crystal  space group  system  theory  average outward breathing displacement of the defect's nearest neighbours [angstrom]  maximum displacement of a host atom from its unrelaxed position [angstrom]
Ba-In-Ga compound Ba5InGa2  I4/mcm  neutral gallium antisite on the indium site (GaIn), 32-site supercell  DFT (r2SCAN)  -0.115  0.387